Calculated properties

Calculations on NaCrSe2 [R-3m] with r2SCAN yield a bulk modulus of 53 GPa.
Calculations on GeHfNb2Zr [I4/mmm, no. 139] with r2SCAN yield a volume of 19.1 Å³/atom.
With r2SCAN, we obtain for LuSi (lutetium monosilicide) [Pnma, no. 62] a density of 8.51 g/cm³, an energy above competing phases of -80 meV/atom, a cohesive energy of 5.35 eV/atom and a states at Fermi level of 0.39 per eV per atom. In experiments on LuSi (Cmcm), the density is 8.461 g/cm³ (X-ray).
Calculations on L21 GaNbNi2 with r2SCAN yield a magnetic moment of 0.00 μB/atom.
Calculations on Br6Cs2HgSr [Fm-3m, no. 225] with r2SCAN+rVV10 yield a volume of 37.6 Å³/atom.
With r2SCAN, we obtain for H4Mg2Ni3O10 [P1, no. 1] (spin-unpolarized) a density of 4.37 g/cm³ and a cohesive energy of 4.28 eV/atom.
Calculations on RbI (rubidium iodide) [P6_3/mmc, no. 194] with r2SCAN+rVV10 yield a formation energy of -1.69 eV/atom. In the lab, RbI (Fm-3m) shows a formation enthalpy of -81.04 kcal/mol (298 K).
With r2SCAN, we obtain for Br4CrTl2 [P4/mmm, no. 123] a largest atomic moment of 3.48 μB, a magnetisation of 0.00 T and a lead of parallel spins over the best other order of -21 meV per magnetic atom.